DFT results

Formula & Symmetry & System & Theory & Remark & Ionization potential [eV] & experimental value \\
\hline
rhombohedral MnBi$_{2}$Te$_{4}$ & R$\bar{3}$m, #166 & sheet, 1L & optB88-vdW & - & 4.9 & - \\
monoclinic In$_{2}$TeSe & Cm, #8 & sheet, 2-layer & r2SCAN+rVV10 & doubtful & 5.6 & - \\
CsRbAu$_{2}$Se$_{2}$ & - & (010) film, ca. 11 Å thick, in the ordered crystal's own setting, outermost Rb sites occupied by Ag & DFT (PBEsol) & - & 4.6 & - \\
TlSe & I4/mcm & (101) surface, 7.8 Å film & DFT (LDA) & - & 5.0 & - \\
monoclinic Ag$_{2}$AlGaAs$_{2}$I$_{2}$(100) surface & C2, #5 & 12.3-Å-thick slab & DFT (PBEsol) & - & 5.0 & - \\
monoclinic W$_{2}$Se$_{3}$S & Cm, #8 & sheet, 2-layer & vdW-DF & doubtful & 5.0 & - \\
monoclinic WSeS & C2/m, #12 & sheet, 1L & DFT (LDA) & - & 5.6 & - \\
CrSiTe3 & - & Fe substituting for Cr in a sheet, 1 in 6 & HSEsol & - & 5.4 & - \\
AgCl & - & (001) film, about 11 Å thick, with Na for the outermost Ag & vdW-DF-cx & - & 4.7 & - \\
rhombohedral YBiI$_{6}$ & R3, #146 & sheet, 2-layer & PBE+D3(BJ) & - & 6.4 & - \\
rhombohedral InGaZnO$_{4}$(11$\bar{2}$0) surface & R3m, #160 & 5.0-Å-thick slab & PBEsol+D3(BJ) & - & 5.8 & - \\
tetragonal SiO$_{2}$(100) surface & I4$_{1}$/amd, #141 & 5.3-Å-thick slab & DFT (LDA) & - & 7.1 & SiO2 (amorphous): ionisation energy 9.4 eV \\
trigonal HgZnSSe(11$\bar{2}$0) surface & P3m1, #156 & 4.0-Å-thick slab & DFT (PBEsol) & - & 5.9 & - \\
trigonal HgZnSeTe(11$\bar{2}$0) surface & P3m1, #156 & 8.6-Å-thick slab & PBE+D3 & - & 5.4 & - \\
wurtzite GaP(11$\bar{2}$0) surface & P6$_{3}$mc, #186 & 15.3-Å-thick slab & HSE06@PBE & - & 5.7 & GaP (F-43m): ionisation energy 6 eV (approximate) \\
tetragonal LiBeP(100) surface & P4/nmm, #129 & 7.2-Å-thick slab & DFT (PBE) & - & 4.3 & - \\